First-principles data

[HSE06] monoclinic NbW₂Mo₈ [C2/m], -2.4% biaxial strain in the (010) plane, other dimensions held: D(E) averaged from about 0.4 eV below to about 0.4 eV above EF = 0.394 states/eV per atom, strain energy per atom = 41.35 meV per atom, average in-plane normal stress (+ tensile, − compressive) = -18.65 GPa